Computed values

Ti3IrRhIn3 in P-6, #174, neutral V_Ti, 24-atom cell
functional: HSE12s
DOS near EF (about ±0.4 eV): 0.445 states/eV per atom

YPd2Si in P6_3/mmc, #194, neutral V_Si, 32-atom cell
functional: HSE06
DOS near EF (about ±0.4 eV): 0.428 states/eV per atom